DFT results

crystal  space group  theory  reflectance at 450 nm [%]  reflectance at 550 nm [%]  reflectance at 633 nm [%]  reflectance at 650 nm [%]
LaB2C2  #127  DFT (r2SCAN)  24  22  27  25